Simulation summary

prereaction complex for the ligand exchange Ga(C2H5)3(g) + SiH3N(CH3)2(g) → Ga(N(CH3)2)(C2H5)2(g) + SiH3CH2CH3(g), spin multiplicity 1 by ωB97X-D3(BJ) -> Ga-C distance (bond that the reaction breaks) 2.00 Å, Ga-C Mayer bond order (bond that the reaction breaks) 1.01, Si-N distance (bond that the reaction breaks) 1.77 Å, Si-N Mayer bond order (bond that the reaction breaks) 0.92, Ga-N distance (bond that the reaction forms) 2.19 Å, Ga-N Mayer bond order (bond that the reaction forms) 0.33
single interstitial Mo atom in a-ZrO2, electron chemical potential at midgap by r²SCAN+rVV10 on r²SCAN geometries (remark: not checked against measurements; a learned potential made the glass) -> most stable charge state 4 e
amorphous In-Ga-Zn oxide (In:Ga:Zn = 2:1:3), O atom (bonded to 3 In and 1 Zn; 2.83 Å from the defect) at an O vacancy (charge +2; the missing O was bonded to 1 In and 3 Zn; nearest metals Zn at 1.9 Å, Zn at 2.1 Å, In at 2.5 Å, Zn at 2.6 Å and Zn at 3.1 Å) by DFT (r2SCAN) (remark: such values missed their lab check; a learned potential made the glass) -> quadrupole coupling C_Q of ¹⁷O 1.75 MHz, field-gradient asymmetry η 0.38
α-quartz SiO2(0001) surface with 9.7 geminal silanols/nm², band of the O-H stretch of hydrogen-bonded OH bonded to Si (3 modes per cell) at the reacting site after the step O-H* + HfCl4 → O-HfCl3* + HCl, cell covering 1.4 square nanometres by r²SCAN+rVV10 (remark: such values missed their lab check in r2SCAN+rVV10; the product may have lower forms; rough for a hydrogen-bonded group) -> anharmonic wavenumber (Morse estimate) 3085 cm-1
a-InGaZnO (In:Ga:Zn = 10:1:1), O atom (bonded to 3 In and 1 Ga; 3.01 Å from the defect) at interstitial H (charge -1; as a hydroxyl; nearest metals Ga at 2.4 Å, In at 2.6 Å, In at 2.7 Å, In at 2.7 Å and In at 3.2 Å) by DFT (r2SCAN) (remark: not checked against measurements; a learned potential made the glass; metals trap two of the electrons, and in HSE06 such forms are almost never as stable as charge +1; includes a lasting rearrangement of the glass; without the cell's charged background, about 0.2 eV higher per unit of positive charge; with the core hole its sign may differ) -> initial-state O 1s binding-energy shift (relative to its element's mean in the defect-free film) 0.37 eV, initial-state O 1s binding-energy shift (relative to the same atom without the defect) 0.24 eV
a-InGaZnO (In:Ga:Zn = 3:2:1), O atom (bonded to 3 In and 1 Ga; 3.69 Å from the defect) at interstitial H (charge -1; as H on metal; nearest metals In at 1.8 Å, Ga at 2.0 Å, Zn at 2.0 Å, Ga at 2.8 Å and Ga at 3.1 Å) by HSE06 on r²SCAN geometries (remark: such values missed their lab check; a learned potential made the glass; usually not the lowest form at this charge) -> quadrupole coupling C_Q of ¹⁷O -3.30 MHz
freestanding (111)-oriented HfO2 thin film 6 cation layers thick, cut from the ferroelectric orthorhombic Pca2_1 phase, polar axis c, 1 × (OH⁻ on +P face, H⁺ on −P face) per 45 Å² cell, 2 Al on Hf sites and 1 O vacancy per cell, dopants in the outermost cation plane on the positive side by PBEsol on r²SCAN+rVV10 geometries (remark: the same calculation in r2SCAN+rVV10 missed its lab check; includes a lasting rearrangement of the host; the doped film is only metastable with the dopants in the middle) -> segregation energy from the film's middle (negative if favorable) -0.848 eV per Al
bilayer of WSiGeN4 (N-Si-N-W-N-Ge-N from the bottom) on WSi2N4 in AbBcBbA CbBaBbC stacking, stacking written from the bottom layer up, anion sites capitalized, lattice mismatch fully accommodated by strain by optB86b-vdW (remark: not checked against measurements) -> theoretical band gap 1.84 eV
Si-substituted BP (F-43m, 1.56% Si occupancy on the P site, 6.7×10²⁰ cm⁻³), neutral dopants in a periodic supercell, undoped r2SCAN lattice parameters, without SOC by TASK on r²SCAN geometries (remark: not checked against measurements) -> shift of the valence band edge on doping (aligned at the host's cores) 0.107 eV, spectral weight kept by the valence band edge 95 %, share of the valence band edge on Si 2.4 %, shift of the conduction band edge on doping (aligned at the host's cores) 0.038 eV, spectral weight kept by the conduction band edge 99 %, share of the conduction band edge on Si 0.4 %
one Cl atom on free-standing graphene with a divacancy, where it lands by r²SCAN+rVV10 -> harmonic wavenumber of the guest with the sheet held still (highest mode) 288 cm-1, harmonic wavenumber of the guest with the sheet held still (2nd highest mode) 153 cm-1, harmonic wavenumber of the guest with the sheet held still (3rd highest mode) 124 cm-1
zinc-blende Si0.5Ge0.5, substitutional Zn on the Si site, an ordered alloy, charge 0, spin 1, about C3v symmetry, nucleus: Ge with 1 Zn at 2.37 Å and 3 Si at 2.39 Å, 3.99 Å from the atom with the most spin by DD-PBE0 on HSE06 geometries (remark: probably depends on the cell's size; rough, as it's sensitive to the k-mesh; the isotropic part lacks core polarization) -> isotropic ⁷³Ge hyperfine coupling a 2.75 MHz, axial ⁷³Ge hyperfine coupling b (A∥ = a + 2b) 0.32 MHz
PtSSe/GaS van der Waals bilayer in AbbA CaB stacking, upper PtSSe layer with Se facing GaS, S facing vacuum and Pt in between, stacking written from the bottom layer up, anion sites capitalized, lattice mismatch fully accommodated by strain by DFT-LDA (remark: not checked against measurements) -> energy relative to AbbA BcA stacking -9.25 meV per unit cell, interlayer spacing between the facing atomic planes 2.961 Å, electrostatic potential step (vacuum above minus below) -741.5 mV, interlayer shear mode of rigid layers 18.1 cm-1, interlayer breathing mode of rigid layers 28.6 cm-1
(10-10) face of AlN whose topmost Al atoms each carry one NH2 and whose topmost N atoms each carry one H, band of the bend of NH bonded to Al and Hf (mixed with the bend of NH bonded to three Al; the higher in wavenumber of 2 such; one mode per cell) at the reacting site before the step N-H* + N-Hf(NH2)3* → (N)2Hf(NH2)2* + NH3 (earlier: HfCl4 binds at N-H and loses Cl as HCl, then NH3 replaces the grafted group's Cl with NH2, releasing HCl (three times)), cell covering 0.9 square nanometres by r²SCAN+rVV10 (remark: not checked against measurements) -> infrared intensity (per cell, field normal to the surface) 87 km/mol
5-atom copper nucleus on the clean IrO2(110) surface, lowest-energy 3D or upright configuration by r²SCAN+rVV10 (remark: may include a change of the surface itself; the thin slab distorts) -> shortest Cu-Cu distance within the cluster 2.34 Å, shortest distance to a surface O atom 1.91 Å, net Bader charge on the cluster 1.75 e, net Hirshfeld spin moment on the cluster 0.0 μB, adhesion energy against the free cluster frozen in this shape (positive if bound) 10.74 eV
amorphous phase of CaMgSi2O6, one Ar atom by PBE0-D3(BJ) on r²SCAN+rVV10 geometries (remark: not checked against measurements; a learned potential made the glass; in some cells a lower path may be missing, or the top is approximate, as no saddle converged) -> barrier to permeation (highest point of the easiest path through the glass, relative to the free gas, median over 5 cells) 2.44 eV, barrier to diffusion (highest point of the easiest path through the glass, relative to the lowest site, median over 5 cells) 2.57 eV
the reaction Al(CH3CH(CH2)CH3)2(Cp)* → Al(CH3CH(CH2)CH3)2* + (Cp)* on Al-terminated Ni2Al3(10-11) by rev-vdW-DF2 (remark: this method missed its lab check; an adsorbate's ring lies on the surface, and has nearly left its metal) -> activation barrier from the adsorbed reactant 0.24 eV